compound, system, theory, remark, in vacuo electronic energy contribution to the free energy of activation at 25 °C [kJ mol⁻¹], continuum solvation contribution to ΔG‡ at 25 °C [kJ mol⁻¹], zero-point correction to the Gibbs free energy barrier at 25 °C [kJ mol⁻¹], thermal enthalpy part of the Gibbs energy barrier at 25 °C [kJ mol⁻¹], -TΔS term in the Gibbs free energy barrier at 25 °C [kJ mol⁻¹]
the aqueous cleavage of the Si-O bond of SiH2(GeH3)-OH (a cluster model of SiGe) by acid hydrolysis with H3O⁺, "3 further explicit waters, etchant at 1 mol/L, associative path", ωB97M-V/SMD//B3LYP-D4, "this method missed its lab check; probably too high, as the hydronium must stay beside the bond", -52.3, 39.0, 11.1, 0.1, 50.2
"Si-N scission by HF with HCl (aqueous, SiCN modeled as the cluster Si(CH₃)₂(NH₂)-NHSiH₃)", "associative mechanism, 3 additional explicit waters, preformed etchant complex at 1 mol/L", ωB97M-V/SMD//B3LYP-D4, this method missed its lab check; ωB97M-V's Si-N barriers are far below those from measured etch rates, 75.8, -49.5, 1.7, -5.0, 10.8